DFT results

- orthorhombic CoNi [Pmma]: PBEsol+SOC computed VBM–CBM gap 0.0 eV
- MgTiO3 [I4/m]: MS0 computed VBM–CBM gap 4.5 eV; vs lab value: MgTiO3 (geikielite, R-3): band gap = 3.7 eV
- cubic CoCu3 [Pm-3m], spins up-up-down-down: hybrid DFT (HSE06) computed VBM–CBM gap 0.0 eV
- ZrAuIn [P-43m]: hybrid DFT (HSE06) computed VBM–CBM gap 0.0 eV
- C10Br8 [P21/c]: HSE06+D3(BJ) computed VBM–CBM gap 2.7 eV
- tetragonal Y2PtZn [P4/mmm]: hybrid DFT (HSE06) computed VBM–CBM gap 0.0 eV
- tetragonal La2Li3AlSn4 [P-4m2], on the lattice of La2Ag3AlSn4: hybrid DFT (HSE06) computed VBM–CBM gap 0.0 eV
- rhombohedral AsAt3 [R-3]: HSE06+D3(BJ) computed VBM–CBM gap 2.0 eV
- tetragonal YGe2 [I4_1/amd]: hybrid DFT (HSE06) computed VBM–CBM gap 0.0 eV; vs lab value: band gap = 0 eV (Cc (tetragonal), a metal, no gap)
- Sc2P2Se3Te3 [Pm], at 4 GPa: GW (G0W0@HSE06) (remark: doubtful) computed VBM–CBM gap 0.4 eV
- rhombohedral ordered Ge0.5Sn0.5S0.5Te0.5 [R3m]: DFT (LDA) computed VBM–CBM gap 0.5 eV
- tetragonal AgGeSeF [P4/nmm]: DFT (r2SCAN) computed VBM–CBM gap 1.1 eV
- rhombohedral Mg5PbSSe5 [R3]: DFT (LDA) computed VBM–CBM gap 1.4 eV
- monoclinic Bi6Se4S2Te3 [Cm]: PBE0 computed VBM–CBM gap 2.3 eV
- tetragonal Zr5WZn2 [I4/mmm], -3% biaxial strain in the (110) plane: rMS-RPBEl computed VBM–CBM gap 0.0 eV
- tetragonal La4AsSe7 [P-4m2], on the lattice of La4AsTe7: HISS computed VBM–CBM gap 0.0 eV
- trigonal ordered In0.875Ga0.125Se0.5S0.5 [P3m1], at 1 GPa: GW (G0W0@PBEsol) computed VBM–CBM gap 1.3 eV
- NbPtS2Se2 [R3m], at 3 GPa: hybrid DFT (HSE06) computed VBM–CBM gap 0.0 eV
- trigonal BeCd5Te6 [P3m1], on the lattice of BeZn5Te6: DFT (LDA) computed VBM–CBM gap 1.3 eV
- alpha-magnesium pyrovanadate, -1% uniaxial strain along [010]: hybrid DFT (HSE06) computed VBM–CBM gap 4.9 eV
- triclinic In5AlAs2P4 [P1], +1% biaxial strain in the (010) plane: hybrid DFT (HSE06) computed VBM–CBM gap 1.4 eV
- cubic Y4Ir7Pb6 [Im-3m], +0.5% uniaxial strain along [001]: hybrid DFT (HSE06) computed VBM–CBM gap 0.0 eV
- rhombohedral barium orthovanadate [R-3m]: GLLB-SC computed VBM–CBM gap 6.0 eV; vs lab value: optical gap = 4.0 eV (rhombohedral, fundamental absorption boundary, optical absorption)
- rhombohedral CsBiCl6 [R-3m], on the lattice of CsSbCl6: PBE0 computed VBM–CBM gap 2.5 eV